Calculated properties

Task: estimate the GGA-PBEsol result for a neutral Se vacancy (V_Se) in ordered ZnS0.75Se0.25 (space group P3m1) (simulation box of 32 atoms).
Answer: mean outward shift of the defect site's first shell of neighbours -0.251 Å and largest shift of a host atom 0.480 Å